DFT results

PbHgSe2 [R3m]
functional: DFT (LDA)
remark: without LO-TO splitting
highest zone-center phonon: 180 cm-1

Li3GaAl2O6 [C2/m]
functional: SevenNet-0 (machine-learned potential)
remark: without LO-TO splitting
highest zone-center phonon: 654 cm-1

FeTeS [Pmn21]
functional: DFT-PBE
remark: without LO-TO splitting
highest zone-center phonon: 333 cm-1

ScIrSi3 [I4mm]
functional: MACE-MPA-0 (machine-learned potential)
remark: without LO-TO splitting
highest zone-center phonon: 406 cm-1

PtPdNi2 [Pmmm]
functional: DFT-PBE
remark: without LO-TO splitting
highest zone-center phonon: 235 cm-1

GeCu2O4 [I-42m]
functional: DFT-PBE
remark: without LO-TO splitting
highest zone-center phonon: 640 cm-1

NbMnB2 [Amm2]
functional: PET-OMat-S (machine-learned potential)
remark: without LO-TO splitting
highest zone-center phonon: 782 cm-1

Fe2CoNi [P4/mmm]
functional: MACE-MPA-0 (machine-learned potential)
remark: without LO-TO splitting
highest zone-center phonon: 248 cm-1